DFT results

formula	space group	theory	mean atomic volume [Å^3/atom]
ordered InSe0.5S0.5	P-6m2, no. 187	r2SCAN+rVV10	28
Ga2BP3	Cc, no. 9	LDA	16